Computed values

adsorbed MoCl₅ on bare Ni(111), 1.20 intact molecules per nm²
functional: vdW-DF2
length of the shortest adsorbate-to-surface Mo-Ni bond: 2.47 angstrom

reaction Zr(N(CH3)2)2(Cp)* → Zr(N(CH3)2)2* + (Cp)* on Al-terminated D023-ZrAl3(110)
functional: r²SCAN+rVV10//rev-vdW-DF2
remark: the same calculation in rev-vdW-DF2 missed its lab check; the saddle has no imaginary mode on a rigid slab
activation barrier relative to the adsorbed reactant: 2.56 eV

β-Ga2O3 (space group C2/m), Au on Ga's site, charge -1, spin 1/2, on the Ga site with 6 O at a mean 2.00 Å, about C1 symmetry, nucleus: Ga with 4 O at 1.80 to 1.86 Å, 3.38 Å from the atom with the most spin
functional: DD-PBE0 on HSE06 geometries
remark: the isotropic part lacks core polarization
isotropic hf interaction constant a of ⁶⁹Ga: 10.8 MHz
anisotropic part (A∥ − a_iso)/2 of the ⁶⁹Ga hyperfine interaction: 1.93 MHz

HfO₂:Sr (Pca2₁, 6.25% cation-site substitution, 3.12% of O sites vacant for charge balance), on a (001) polar-phase template at -2% epitaxial strain, in its own energetically favored orientation, one Hf₃₀Sr₂O₆₂ quasirandom configuration
functional: r²SCAN+rVV10
mean atomic charge of Sr from Bader analysis: 1.59 e
mean atomic charge of Hf from Bader analysis: 2.72 e
mean atomic charge of O from Bader analysis: -1.37 e

hydroxylated hexagonal La2O3(0001), with 10.0 OH per nm², surface O atom (bonded to 2 H and 2 La; donating an H bond to Cl, donating an H bond to O; 0.2 Å above the adsorbate-free surface's top heavy atom) beside intact adsorbed MoO2Cl2, coverage 0.83 per nm²
functional: HSE06 ΔSCF on r²SCAN+rVV10 geometries
remark: its lab check passed, but had no case like this; one of several forms of this termination; the surface is metastable, as it has a lower form; partly dissociated, with a bond stretched by over 18%; a bond of the surface opens; a little less sure, as it converged slowly
O 1s binding energy (referenced to the vacuum level of the adsorbate-free surface, calibrated to one measured line): 536.11 eV

In₂O₃ in the Ia-3 structure with 1.56% substitution of In by Y (4.8×10²⁰ cm⁻³), periodic array of neutral dopants, site beside 6 O, at the undoped r2SCAN lattice, a competing form, moved to the site beside 6 O, site symmetry -3
functional: r2SCAN meta-GGA
remark: not checked against measurements
energy relative to the favoured configuration with site symmetry 2: 0.08 eV
average bond length around Y: 2.255 angstrom
off-centre displacement of yttrium: 0.00 angstrom

α-cristobalite SiO₂ (101) with silanol number αOH = 4.9 nm⁻² (single silanols), adsorbed product of the step O-SnMe(NMe2)2* + O3 → O-Sn(NMe2)2(OOOMe)* (earlier: SnMe(NMe2)3 binds at O-H and loses NMe2 as HNMe2), 0.61 nm⁻² coverage
functional: r²SCAN on r²SCAN+rVV10 geometries
remark: the product may have lower forms
change in vacuum level on adsorption (after minus before): -0.58 eV

interstitial H near the interfaces of HfO₂ over SiO₂ on Si(110), interface 1 (upper (110) face of Si, against SiO₂), 6.5 Å deep in Si, 2 bonded Si neighbours when charged +1, 1 when charged -1
functional: r2SCAN meta-GGA
remark: one site in one model; a metastable level in HSE06; the same calculation in HSE06 missed its lab check
defect level (+1/0) above EV of silicon: 0.69 eV
defect level (0/-1) above EV of silicon: 0.44 eV